Computed values

cubic GeSi7 in No. 215 by DFT-r2SCAN → mass per unit volume 2.73 g/cm³, decomposition energy (negative if stable) 4 meV per atom, cohesive energy per atom 4.57 eV/atom
hexagonal AlTi2V2N3 in No. 194 by DFT-r2SCAN → mass per unit volume 5.14 g/cm³, decomposition energy (negative if stable) 11 meV per atom, cohesive energy per atom 6.01 eV/atom, electronic density of states at the Fermi level N(E_F) 0.25 per eV per atom
stannite CuZn2GaSe4 by r2SCAN+rVV10 → mass per unit volume 5.47 g/cm³, decomposition energy (negative if stable) 4 meV per atom, cohesive energy per atom 3.35 eV/atom
orthorhombic CdAlBiTe in No. 31 by r2SCAN+rVV10 → mass per unit volume 5.99 g/cm³, decomposition energy (negative if stable) 10 meV per atom, cohesive energy per atom 2.78 eV/atom
rhombohedral Ho2Tm2Co3 in No. 166 by DFT-r2SCAN → mass per unit volume 9.86 g/cm³, decomposition energy (negative if stable) 76 meV per atom, electronic density of states at the Fermi level N(E_F) 0.31 per eV per atom
KNd3Te4 in P63/mmc by r2SCAN+rVV10 → mass per unit volume 5.97 g/cm³, decomposition energy (negative if stable) 5 meV per atom, electronic density of states at the Fermi level N(E_F) 0.41 per eV per atom
YCuIn2 in I4/mmm by r2SCAN+rVV10 → mass per unit volume 7.54 g/cm³, decomposition energy (negative if stable) 22 meV per atom, cohesive energy per atom 3.90 eV/atom, electronic density of states at the Fermi level N(E_F) 0.27 per eV per atom
kesterite Cu2BeSnSe4 by r2SCAN+rVV10 → mass per unit volume 5.57 g/cm³, decomposition energy (negative if stable) 19 meV per atom, cohesive energy per atom 3.78 eV/atom
monoclinic Sr2FePdO6 in No. 12 by r2SCAN+U → mass per unit volume 5.98 g/cm³, decomposition energy (negative if stable) 39 meV per atom, electronic density of states at the Fermi level N(E_F) 0.80 per eV per atom
tetragonal LiFeP in No. 129 by r2SCAN+rVV10 → mass per unit volume 3.76 g/cm³, decomposition energy (negative if stable) -13 meV per atom, cohesive energy per atom 3.95 eV/atom, electronic density of states at the Fermi level N(E_F) 0.11 per eV per atom
monoclinic Ba2FeO4 in No. 14 by DFT-r2SCAN → mass per unit volume 5.54 g/cm³, decomposition energy (negative if stable) 13 meV per atom, cohesive energy per atom 5.31 eV/atom
tetragonal ZrNb2O6 in No. 136, no spin by r2SCAN+rVV10 → mass per unit volume 5.67 g/cm³, cohesive energy per atom 7.11 eV/atom
tetragonal Y2CrO6 in No. 121 by r2SCAN+U → mass per unit volume 4.45 g/cm³, decomposition energy (negative if stable) 8 meV per atom
trigonal TaNb3Te8 in No. 164, no spin by vdW-DF3-opt2 → mass per unit volume 7.74 g/cm³, electronic density of states at the Fermi level N(E_F) 0.696 per eV per atom
monoclinic AgMgInSe3 in No. 8 by r2SCAN+rVV10 → mass per unit volume 4.94 g/cm³, decomposition energy (negative if stable) 24 meV per atom, cohesive energy per atom 3.41 eV/atom
orthorhombic ZrNbBe2 in No. 38 by DFT-r2SCAN → mass per unit volume 5.68 g/cm³, decomposition energy (negative if stable) 113 meV per atom, cohesive energy per atom 4.99 eV/atom, electronic density of states at the Fermi level N(E_F) 0.84 per eV per atom
GaCrTeO6 in P42nm by DFT-r2SCAN → mass per unit volume 6.14 g/cm³, decomposition energy (negative if stable) 1 meV per atom, cohesive energy per atom 4.62 eV/atom
double perovskite Ba2MnWO6 in No. 225 by r2SCAN+U → mass per unit volume 7.28 g/cm³, decomposition energy (negative if stable) -59 meV per atom
tetragonal AcPt2Zn4 in No. 136 by DFT-r2SCAN → mass per unit volume 11.44 g/cm³, decomposition energy (negative if stable) -34 meV per atom, cohesive energy per atom 3.69 eV/atom, electronic density of states at the Fermi level N(E_F) 0.39 per eV per atom
half-Heusler MgAuSn in F-43m by DFT-r2SCAN → mass per unit volume 8.46 g/cm³, decomposition energy (negative if stable) -66 meV per atom, cohesive energy per atom 3.27 eV/atom, electronic density of states at the Fermi level N(E_F) 0.33 per eV per atom
tetragonal TbZnSn2 in No. 129 by DFT-r2SCAN → mass per unit volume 8.26 g/cm³, decomposition energy (negative if stable) 27 meV per atom, electronic density of states at the Fermi level N(E_F) 0.38 per eV per atom
ScAu2Al in Fm-3m by DFT-r2SCAN → mass per unit volume 11.01 g/cm³, decomposition energy (negative if stable) 30 meV per atom, cohesive energy per atom 4.35 eV/atom, electronic density of states at the Fermi level N(E_F) 0.44 per eV per atom
monoclinic MgSbF5 in No. 15 by r2SCAN+rVV10 → mass per unit volume 4.13 g/cm³, decomposition energy (negative if stable) 72 meV per atom, cohesive energy per atom 4.31 eV/atom
orthorhombic BaAgBiSe3 in No. 63 by r2SCAN+rVV10 → mass per unit volume 6.96 g/cm³, decomposition energy (negative if stable) -1 meV per atom, cohesive energy per atom 3.72 eV/atom
orthorhombic Y3BiO7 in No. 63 by DFT-r2SCAN → mass per unit volume 6.42 g/cm³, decomposition energy (negative if stable) 11 meV per atom, cohesive energy per atom 6.12 eV/atom
YNiSb in F-43m by DFT-r2SCAN → mass per unit volume 7.05 g/cm³, decomposition energy (negative if stable) -57 meV per atom, cohesive energy per atom 4.76 eV/atom
monoclinic CaMn4O8 in No. 14 by r2SCAN+U → mass per unit volume 4.53 g/cm³, decomposition energy (negative if stable) -4 meV per atom
tetragonal Cd2SnSiP4 in No. 82 by DFT-r2SCAN → mass per unit volume 4.41 g/cm³, decomposition energy (negative if stable) 4 meV per atom
rhombohedral Sb4Te2Se in No. 166 by r2SCAN+D4 → mass per unit volume 6.21 g/cm³, decomposition energy (negative if stable) 9 meV per atom, electronic density of states at the Fermi level N(E_F) 0.01 per eV per atom
monoclinic CaBi2Se4 in No. 6 by DFT-r2SCAN → mass per unit volume 6.23 g/cm³, decomposition energy (negative if stable) 38 meV per atom, cohesive energy per atom 3.33 eV/atom
ThNi2B2 in I4/mmm by DFT-r2SCAN → mass per unit volume 9.59 g/cm³, decomposition energy (negative if stable) 128 meV per atom, cohesive energy per atom 5.95 eV/atom, electronic density of states at the Fermi level N(E_F) 0.70 per eV per atom
monoclinic Ti8O13 in No. 12 by DFT-r2SCAN → mass per unit volume 4.32 g/cm³, decomposition energy (negative if stable) 6 meV per atom, cohesive energy per atom 6.75 eV/atom, electronic density of states at the Fermi level N(E_F) 0.26 per eV per atom